Calculated properties

a regular Si-Si bond near the SiO2/strained-Si0.75Ge0.25(001) interface (lattice-matched in plane to Si) (1.6 Å into the Si0.75Ge0.25 from interface 1, total charge 0, reaction: Si-Si + H2S → Si-SH + H-Si) was studied in r²SCAN (remark: one path at one site in one model; an end point may not be fully relaxed; the products have a lower arrangement; not checked against measurements), where its EFS relative to neutral site + H2S(g) equals 1.82 eV. Within HSE06 (partly with r2SCAN force constants) + T-matrix, Sr on Si's site in beta-Si3N4 (P63/m) (charge -2, Sr relaxed off the site, like an interstitial beside a vacancy) (remark: not checked against measurements; the defect's scattering is probably a little low; a charged defect's resonance can depend on the cell's size; this method makes the pure crystal's conductivity far too high) is found to have a lowest phonon scattering resonance frequency (sharp or broad) from phase-shift analysis of 2.7 THz. Within RPBE at r2SCAN's lattice, the vacancy-N pair (V_O–N_O) in rhombohedral perovskite LaAlO3 (charge +3, C1 symmetry, local vibrational mode: the only one found about its light atoms, mainly a stretch of Al-N) (remark: its lab check passed, but had no case like this; may lie within the host's longitudinal optical band) is found to have a harmonic frequency ω of 789 1/cm. a free-standing (101) film of 8 cation layers cut from polar orthorhombic (Pca21) Hf0.5Zr0.5O2 (polar axis c, Hf and Zr in alternate planes, with 3 HCl taken up on each face per 37 Å² cell) was studied in one-shot HSE06 on r2SCAN+rVV10 orbitals and geometries (remark: this method missed its lab check; it may have no barrier to the lower form; sensitive to the arrangement of H; only metastable; the k-mesh can miss a band edge), where its ionization energy from the bulk VBM at the positive polar surface equals 9.27 eV and its IE from the bulk valence band edge (P⁻ face) equals 9.76 eV. gaseous As(NMe2) (name: (dimethylamido)arsenic) was studied in binary-encounter-Bethe (BEB) theory on Hartree-Fock orbitals with an ωB97M-V threshold (remark: this method missed its lab check; a ground state's spin is unsure), where its maximum total electron-impact ionization cross section equals 11.7 Å². Within ωB97X-D3(BJ), the gas-phase ligand exchange Ti(N(CH3)2)4 + AlI3 → Ti(N(CH3)2)3I + Al(N(CH3)2)I2 is found to have a reacting Ti-N bond length in reactant 1 of 1.90 Å, a Ti-N Mayer BO (reacting bond, reactant 1) of 0.96, a q(Ti) (Hirshfeld, reactant 1) of 0.51 e, a r(Al-I) for the reacting bond of reactant 2 of 2.43 Å, a Mayer bond order of the second reactant's reacting aluminum–iodine bond of 1.29 and a Hirshfeld partial charge on the Al atom of the second reactant of 0.35 e. Within optB88-vdW//rev-vdW-DF2, SiH3Cl adsorbed on (112)-oriented, Si-terminated tetragonal WSi2 after prior adsorption of 12.9 O atoms/nm² (supercell area of 1.24 nm²) (remark: the same calculation in rev-vdW-DF2 missed its lab check on clean surfaces; the surface itself rearranges; it may split as it lands; may include a further rebuilding of the surface) is found to have an adsorption energy (negative values indicate binding) of -0.60 eV. CH2CHCH2(a) → CH2CHCH(a) + H(a) on the Al-terminated (100) face of NiAl was studied in rev-vdW-DF2 (remark: not checked against measurements), where its energy change of the surface reaction, each species adsorbed on its own equals -0.01 eV. Within DD-PBE0 on HSE06 geometries, Mg on B's site in h-BN (P63/mmc) (at the measured lattice, charge +1, spin 1, about C3v symmetry, nucleus: Mg with 4 N at 1.99 to 2.11 Å, part of the defect, 1.99 Å from the atom with the most spin) (remark: the isotropic part lacks core polarization) is found to have an isotropic HFCC of magnesium-25 of 7.90 MHz and an axial component b of the ²⁵Mg hyperfine tensor (A∥ = A_iso + 2b) of 0.16 MHz. Within HSE06 ΔSCF, a Si atom (bonded to 4 Si at 2.31 to 2.35 Å; 2.8 Å from the defect's centre; 5.1 Å into the Si from the interface) at interstitial H (charge +1; 5.4 Å into the Si from the interface) in a stack of Si4O5N2 on Si(001) (remark: atoms' shifts narrowly missed their lab check; one small model of the interface; the frozen core made Si's shifts 12% too large in test molecules) is found to have an EB(Si 2p, with defect) − EB(Si 2p, same atom without defect) of 0.43 eV. The vacancy-Zn pair (V_N–Zn_Al) in AlN (charge +1, spin 1/2, about Cs symmetry, nucleus: Al with 4 N at 1.84 to 1.90 Å, 3.14 Å from the atom with the most spin) was studied in HSE06 (remark: the isotropic part lacks core polarization), where its aluminum-27 A-tensor principal value closest to zero equals 7.55 MHz, its ²⁷Al principal hyperfine constant Aii (middle in magnitude) equals 7.58 MHz and its largest-magnitude principal value of the ²⁷Al hyperfine tensor equals 8.68 MHz. polar orthorhombic HfO2 (space group Pca2_1) with 3.12% of the cations replaced by Ca and 6.25% by Nb (cell relaxed to zero stress, single Hf29Nb2CaO64 SQS, all units switched together through Pbcm, oxygen penetrating the cation planes) was studied in r²SCAN (remark: the same calculation in r2SCAN+rVV10 missed its lab check; real films switch at far lower fields), where its ideal coercive field from the steepest point of the switching energy profile, forward equals 18.5 MV/cm and its intrinsic Ec from the steepest slope of the path (backward) equals 19.0 MV/cm. Within LDA, t-phase Hf0.75Zr0.25O2 (P42/nmc) with 12.5% Y (cation-site basis) and 3.12% compensating O vacancies (O-site basis) (stress-free, Hf21Zr7Y4O62 SQS supercell, one configuration) (remark: the same calculation in r2SCAN+rVV10 missed its lab check) is found to have a ⟨ε^S⟩, static relative permittivity of 32.5, a smallest principal component of the clamped static dielectric tensor of 25.9, an intermediate principal value of the clamped static dielectric tensor of 34.3 and a largest eigenvalue of the static dielectric tensor at fixed strain of 37.4. Within HSE06-D3(BJ)//r2SCAN+rVV10, the reaction Ga* + CO(g) → Ga(CO)* at a top Ga atom (originally bonded to 5 F) on GaF3(01-12) at its fivefold site (2.01 nm² cell) (remark: not checked against measurements) is found to have an energy change on ligand uptake of -0.84 eV. Within harmonic transition-state theory on r2SCAN+rVV10//rev-vdW-DF2, the reaction W(C6H6)2* → W(cyclo[CCHCHCHCHCH])(C6H6)* + H* on W(110) (remark: the same calculation in rev-vdW-DF2 missed its lab check on barriers) is found to have a log10 k_fwd (s⁻¹) at 200 °C of 7.7, a log10 k_fwd (s⁻¹) at 300 °C of 8.6, a log10 k_fwd (s⁻¹) at 400 °C of 9.2 and a common logarithm of the reaction probability per molecule striking the surface from the gas at 300 °C of 0.0. Within r²SCAN, an In atom (with a share of the trapped electrons; neighbours O at 2.09, 2.11, 2.16 and 2.56 Å; nearest metal In at 2.79 Å; 4.7 Å from the defect) at interstitial H (charge -1; as a hydroxyl; nearest metals Ga at 2.6 Å, In at 2.7 Å, In at 2.9 Å, In at 2.9 Å and Ga at 2.9 Å) in amorphous indium-gallium oxide (1:1 In:Ga) (remark: a learned potential made the glass; metals trap two of the electrons, and in HSE06 such forms are almost never as stable as charge +1) is found to have an additional s electron count in the atom's sphere compared with its defect-free value of 0.10. the vapor-phase ligand metathesis of Ti(C2H5)2F2 with Zn(C2H5)2 giving Ti(C2H5)3F and Zn(C2H5)F was studied in collision-limit rate theory on CCSD(T)//ωB97X-D3(BJ) (remark: not checked against measurements; no saddle was found, and the real rate may be far lower), where its upper limit to log₁₀ k at 100 °C (high-pressure limit, k in cm³ molecule⁻¹ s⁻¹) equals -25.1, its upper limit to log₁₀ k at 200 °C (high-pressure limit, k in cm³ molecule⁻¹ s⁻¹) equals -21.7, its upper limit to log₁₀ k at 300 °C (high-pressure limit, k in cm³ molecule⁻¹ s⁻¹) equals -19.6 and its upper limit to log₁₀ k at 400 °C (high-pressure limit, k in cm³ molecule⁻¹ s⁻¹) equals -18.0. Within r2SCAN on r2SCAN+rVV10 geometries, a surface Mg atom (bonded to 5 O, and to F of the adsorbate; 0.1 Å above the adsorbate-free surface's top heavy atom; one of 2 alike) beside intact adsorbed ClF3 on MgO(100) (clean surface) (surface coverage 0.71 nm⁻²) (remark: at best metastable, as a reacted form is lower) is found to have a Bader atomic charge q(Mg) in the electronic ground state of 1.68 e and a Q_Bader of Mg (final state, incl. core-hole charge) of 2.30 e. Within HSE06 on r2SCAN geometries, an O atom (bonded to 3 Ga; 2.74 Å from the defect) at an O vacancy with one H 2.4 Å away (charge -1; as H on metal; the missing O was bonded to 4 Ga; the metals nearest to the vacant site are Ga at 1.2 Å, Ga at 1.5 Å, Ga at 3.2 Å, Ga at 3.4 Å and Ga at 3.4 Å) in amorphous Ga2O3 (remark: such values missed their lab check; a learned potential made the glass; metals trap two of the electrons) is found to have a ¹⁷O quadrupolar coupling constant C_Q of 5.67 MHz. the reaction SiH2Cl2* → SiH2Cl* + Cl* on Ru/Si-terminated CsCl-type RuSi(110) precovered with 12.3 O per nm² (supercell area of 0.97 nm²) was studied in harmonic transition-state theory on RPBE//rev-vdW-DF2 (remark: the layer has a lower arrangement that the search missed; the surface itself rearranges; the layer rearranges into a higher form than its reference, and a lower one may exist; the search may have missed a lower arrangement of the layer; may include a further rebuilding of the surface; only an estimate, as no saddle converged), where its base-10 logarithm of the reaction probability per incident gas molecule at 300 °C, if not blocked by the layer equals -30.1. Within HSE06, a V_O–F complex near the o-Hf0.5Zr0.5O2(100)/a-SiO2 interface (in o-Hf0.5Zr0.5O2, 1.8 Å away from interface 1) (remark: one site in one model; the defect moves or rebonds away from this site; not checked against measurements) is found to have a binding energy (positive if bound) relative to interstitial F 3.5 Å into the orthorhombic Hf0.5Zr0.5O2 (Fermi level at the VBM of orthorhombic Hf0.5Zr0.5O2) of 1.47 eV and a binding energy (positive if bound) relative to interstitial F 3.5 Å into the orthorhombic Hf0.5Zr0.5O2 (Fermi level at mid-gap of orthorhombic Hf0.5Zr0.5O2) of 1.47 eV. Within rev-vdW-DF2//r2SCAN+rVV10, the etch step (*Ge)2(*GeI)GeI + H2O(g) → (*Ge)2GeI(OH) + *GeHI (H2O breaking the Ge-Ge dimer bond) on I-terminated Ge(100)-(2×1), one I per dimer atom (1.28 nm² supercell) (remark: r2SCAN+rVV10 missed its lab check on barriers) is found to have an activation energy from the adsorbed state of 1.99 eV, a transition-state energy relative to the separated reactants of 1.84 eV and an activation barrier in the reverse direction of 0.70 eV. Within DD-PBE0, Cl on O's site in amorphous In-Ga-Zn oxide (In:Ga:Zn = 3:1:1) (remark: a learned potential made the glass; not checked against measurements) is found to have an RMS deviation of the O vacancy filling reaction energy from its site average (source ½Cl2, q = 0 unfilled and +1 filled, electron chemical potential at the CBM) of 0.55 eV and an RMS deviation of the O vacancy filling reaction energy from its site average (source ½Cl2, q = +2 unfilled and +1 filled, electron chemical potential at the CBM) of 0.64 eV. An H atom (neighbours Zn at 1.65 Å (which has 3 O), Zn at 1.66 Å (3 O); nearest O at 2.59 and 2.65 Å) at an O vacancy holding one H (charge -1; as H on metal; the missing O was bonded to 1 In, 1 Ga and 2 Zn; nearest metals Zn at 1.9 Å, Zn at 2.0 Å, Ga at 2.0 Å, In at 2.2 Å and Zn at 2.8 Å) in In-Ga-Zn oxide (amorphous, 1:3:6 metal atomic ratio) was studied in HSE06 on r2SCAN geometries (remark: such values missed their lab check, which had only other elements; a learned potential made the glass; it may ionize in a larger cell; metals trap two of the electrons, and in HSE06 such forms are almost never as stable as charge +1), where its ²H quadrupolar coupling constant (C_Q) equals 0.092 MHz and its quadrupole asymmetry parameter η equals 0.10.